formula  symmetry  method  remark  volume [Å^3/atom]
Hg₂SiS₄  I-42m  HSE06  -  25.0
Ag2CuAl5  Cmmm  MACE-MPA-0 (machine-learned potential)  -  15.9
VCu₂Ni  I-4m2  PBEsol  doubtful: it relaxed to a cell whose proportions differ from the given one's by over 8%  11.5
AgCuIn₂S₄  I-42m  r2SCAN  -  22.8
GeBiSbTe₄  P2₁/m  r2SCAN+rVV10  -  32.0
CaLaPTe  R3m  HSE06  -  29.9
WTiSiGe₃  C2  r2SCAN  -  15.1
ordered Mg₂.₅Zn₀.₅Ga₂  P4/mmm  r2SCAN  -  18.4